Simulation summary

Q: What does PBE+D3(BJ) give for NbWMo2S8 (space group Pmm2, no. 25) (-2% equibiaxial strain in (010))?
A: The electronic density of states near the Fermi level (within about 0.4 eV) is 0.237 states/eV per atom, the strain energy Es is 12.52 meV atom⁻¹ and the mean biaxial stress (tension positive) is -5.880 GPa.

Task: estimate the HSE06 result for TiPBr (space group P3m1, no. 156) (-0.5% equibiaxial strain in (0001)).
Answer: theoretical minimum direct band gap 1.983 eV

Q: What does PET-MAD-S 1.6 (machine-learned potential) give for Ga3Al5As8 (space group P3m1)?
A: The V/N is 22.9 Å^3/atom.

Q: What does HSE06@PBE give for PbSrZr2O6 (space group P4/mmm)?
A: The theoretical bandgap energy is 4.47 eV.